First-principles data

one HCl molecule on suspended graphene containing a single-ring six-atom hole, physisorbed configuration; r2SCAN+rVV10 (remark: the molecule can also react with the sheet); Cl-H bond length in the molecule 1.284 Å; largest displacement of an atom of the sheet 0.02 Å; net spin moment 0.00 μB; size of the largest atomic moment that opposes the main one (in its PAW sphere) 0.58 μB; size of the largest atomic moment (in its PAW sphere) 0.58 μB